{"compound": "Si-terminated CsCl-type RuSi(100) with a flat, clean surface", "system": "primitive surface cell", "method": "r²SCAN", "relaxation of the top interlayer spacing (negative if it contracts) [%]": 5.4}
{"compound": "clean Zr-terminated Zr₄Al₃(101̄0) surface (P6/mmm)", "system": "cut leaving the top layer 0.79 Å over a (Al) layer, smallest surface repeat unit", "method": "r²SCAN", "relaxation of the top interlayer spacing (negative if it contracts) [%]": -31.8}